First-principles data

LiAuGa₂Te₄ (space group I4̄2m) (temperature: 300, mass of: Au, mass: 107.9) was studied in Boltzmann equation in r2SCAN+rVV10, with Au's mass set to 107.9, where its orientation-averaged phonon thermal conductivity at 300 K from the Boltzmann transport equation using r²SCAN and a modified mass for one element equals 0.98 W m-1 K-1, its largest eigenvalue of κ_lat (r2SCAN, phonon BTE, T = 300 K, one element's mass altered) equals 1.19 W m-1 K-1, its lowest directional κL at 300 K (r2SCAN, phonon BTE, mass of one element altered) equals 0.58 W m-1 K-1, its r2SCAN-BTE phonon thermal conductivity anisotropy factor (highest/lowest direction) at 300 K after changing the atomic mass of one element equals 2.05, its isotopically pure average lattice thermal conductivity at 300 K (r2SCAN, BTE, one element's mass changed) equals 0.99 W m-1 K-1 and its mean relative phonon linewidth at 300 K (BTE, r2SCAN, one element's mass changed) equals 4.82 %.